First-principles data

[transition-state theory on r2SCAN+rVV10] bare Si(001)-2×1 surface, reaction Si2H6(g) → SiH3* + SiH3* (dissociative adsorption; the two halves go to the two atoms of one dimer) at whichever two nearby dimer atoms give the lowest path (bare Si and bare Si), slab model with a 2.36 nm² lateral cell (remark: this method missed its lab check on barriers; a lower path may exist): log10 of the reaction rate per free site in s⁻¹ from the gas at 1 Torr and 400 °C = 1.4, log10 of the reaction rate per free site in s⁻¹ from the gas at 1 Torr and 600 °C = 1.6, log10 of the reaction rate per free site in s⁻¹ from the gas at 1 Torr and 800 °C = 1.8, log10 of the reaction rate per free site in s⁻¹ from the gas at 1 Torr and 1000 °C = 1.9, log10 of the rate constant in s⁻¹ from the adsorbed state at 400 °C = 7.7, log10 of the rate constant in s⁻¹ from the adsorbed state at 600 °C = 8.8
[r2SCAN] low-density non-crystalline InGaZnO4 (mass density 5.24 g/cm³), Zn atom (bonded to 4 O at 1.94 to 2.06 Å) (the lower in coupling of 2 such), non-defective cell, melt-quench realization 4 (remark: such values missed their lab check; a learned potential made the glass): zinc-67 quadrupolar coupling C_Q = 12.0 MHz, asymmetry parameter of the nuclear quadrupole interaction = 0.56
[HSE06-D3(BJ)//r2SCAN+rVV10] non-crystalline SiO2 with free OH at an areal density of 1.4 nm⁻², etch step (*O)3Si(OH) + HF(g) + H2O(g) → (*O)3SiF + H2O(g) + H2O(g) (HF replacing OH, with H2O as the proton's relay), reaction site: Si, initial bonds to O: 1.62, 1.64, 1.64 and 1.66 Å, bond broken: 1.62 Å, cell area: 1.45 nm² (remark: not checked against measurements; one patch of a glass that a learned potential made; one site of one small amorphous model; other bonds change too; the surface is metastable, as it has a lower form): relative energy of the separated products (separated reactants = 0) = -0.38 eV, reaction energy from separated reactants to adsorbed products = -1.09 eV, product desorption energy (total for both gas molecules) = 0.71 eV
[RPBE on rescaled rev-vdW-DF2 geometries] single substitutional Al impurity in the surface plane of Ru(10-10) (remark: the same calculation in rev-vdW-DF2 missed its lab check on pure metals): substitutional formation energy E_form (Al supplied by solid aluminum, Ru removed to solid ruthenium) = -1.70 eV, solute segregation energy (zero at the corresponding site 4.6 Å deep, negative where this site is more stable) = -1.04 eV
[r2SCAN+rVV10] free-standing (001) slab of tetragonal (P42/nmc) HfO2 with 6 cation layers, indices referred to a 3.6 × 3.6 × 5.2 Å cell, 2 O adsorbed as peroxide per 25 Å² surface cell on each side (remark: not checked against measurements; it may have no barrier to the lower form; only metastable): interplanar spacing of cation planes 1 and 2, indexed from the surface with the higher vacuum energy level = 2.628 Å, interplanar spacing of cation planes 2 and 3, indexed from the surface with the higher vacuum energy level = 2.602 Å, interplanar spacing of cation planes 3 and 4, indexed from the surface with the higher vacuum energy level = 2.586 Å, interplanar spacing of cation planes 4 and 5, indexed from the surface with the higher vacuum energy level = 2.584 Å, interplanar spacing of cation planes 5 and 6, indexed from the surface with the higher vacuum energy level = 2.573 Å
[LAK on r2SCAN+rVV10 geometries] 2H-WS2 (P63/mmc) with Br on 6.25% of the S sites (2.3×10²¹ cm⁻³), bulk layered crystal, periodic array of neutral dopants, at the undoped r2SCAN+rVV10 lattice, no spin-orbit coupling (remark: not checked against measurements): scattering potential of the dopant for conduction electrons (product of cell volume and r.m.s. matrix element, wave vector change 1.14 Å⁻¹, 0.01 eV from the band edge) = 44 eV Å³
[r2SCAN with a full core hole] a-InGaZnO (In:Ga:Zn = 1:3:2), O atom (of a hydroxyl; neighbours Ga at 1.91 Å (which has 4 O), Ga at 1.95 Å (4 O); H at 0.993 Å; 0.99 Å from the defect) at interstitial H (charge +1; as a hydroxyl; nearest metals Ga at 2.4 Å, Ga at 2.5 Å, Ga at 2.5 Å, Ga at 2.7 Å and In at 3.2 Å) (remark: such values missed their lab check; a learned potential made the glass): O K-edge XAS onset shift vs. the same atom in the defect-free structure = 1.92 eV, O K-edge XANES centroid shift (same atom, with defect minus without) = 0.96 eV
[a mean-field microkinetic model on optB88-vdW//rev-vdW-DF2 (worse than guessing on published processes)] thermal ALD of Mo on Mo(110) from MoO2F2, then CH3OH, doses: 10 Pa for 2 s then 100 Pa for 10 s, with 5 s purges (remark: this model missed its lab check; saturation is unsure, as dense layers rebuild the surface; no growth of Mo, with solid MoO2 favoured; that may be false, as this functional puts deposition too far uphill): net Mo deposition per ALD cycle at 300 °C = 0.00 atoms/nm², net Mo deposition per ALD cycle at 400 °C = 0.00 atoms/nm²
[DD-PBE0 on r2SCAN geometries] added zinc atom in borosilicate glass with B:Si = 4:15, charge +1, Fermi level at the gap centre, ⟨lowest-energy site⟩ averaged over the simulation cells (remark: not checked against measurements; the glass is a bond-switching model): solution energy (atomic Zn reference) = 0.13 eV
[r2SCAN+rVV10] adsorbed Ti cluster of size n = 3 on Co(0001), most stable configuration found, no reaction with the surface (remark: this method missed its lab check): Eb/n relative to isolated adatoms (positive = attractive) = -0.13 eV, E_(N−1) + E1 − EN (adsorbed clusters and isolated adatom) = -0.08 eV, E/atom above the bulk metal = 0.02 eV, cluster binding energy per atom with respect to atoms in vacuum (> 0 if bound) = 4.86 eV